First-principles data

Si0.5Ge0.5(100)-(2×1) surface with one H on each dimer atom, after Br has replaced 6.5 H per nm², 1.23 nm^2 surface supercell / r2SCAN+rVV10 (remark: from a provisional projection; one random arrangement of the alloy) / mean ICOHP of the intact back bonds to Ge, Si before the modification (surface Ge bonded to 1 Br of the added atoms): -5.16 eV / mean ICOHP of the intact back bonds to Ge, Si after the modification (surface Ge bonded to 1 Br of the added atoms): -5.06 eV